Calculated properties

the gas-phase protolysis Ti(N(CH3)2)2Cl2 + HCl → Ti(N(CH3)2)Cl3 + HN(CH3)2; ωB97M-V//ωB97X-D3(BJ) (remark: this method missed its lab check on transition metals' reaction enthalpies); enthalpy of reaction at 298 K: -47.5 kJ mol⁻¹; free enthalpy of reaction ΔrG at 100 °C and 1 bar: -55.8 kJ mol⁻¹; free enthalpy of reaction ΔrG at 200 °C and 1 bar: -58.2 kJ mol⁻¹; free enthalpy of reaction ΔrG at 300 °C and 1 bar: -60.4 kJ mol⁻¹; free enthalpy of reaction ΔrG at 400 °C and 1 bar: -62.6 kJ mol⁻¹
a-InGaZnO4 cooled at a rate of 3 × 10¹² K/s, nearest metal to an H on metal at interstitial H (charge -1); LAK ΔSCF on r²SCAN geometries (remark: not checked against measurements; a learned potential made the glass; without the cell's charged background, about 0.2 eV higher per unit of positive charge; some sites include a lasting rearrangement of the glass; most sites probably have a lower form); site-averaged Ga 2p CLS (7 Ga sites, site BE minus mean Ga BE in the defect-free film): -0.24 eV; lowest Ga 2p binding energy shift among 7 Ga sites with respect to the Ga average in the defect-free film: -0.42 eV; Ga 2p chemical shift with respect to the average Ga 2p binding energy in the defect-free film, highest of 7 sites where that atom is gallium: -0.09 eV; site-averaged Zn 2p CLS (16 Zn sites, site BE minus mean Zn BE in the defect-free film): -0.05 eV; lowest Zn 2p binding energy shift among 16 Zn sites with respect to the Zn average in the defect-free film: -0.54 eV; Zn 2p chemical shift with respect to the average Zn 2p binding energy in the defect-free film, highest of 16 sites where that atom is zinc: 0.37 eV